Calculated properties

DFT-LDA gives ScRh6Ga5(010) surface (space group No. 65) (thickness t = 19.2 Å) a work function of 5.2 eV.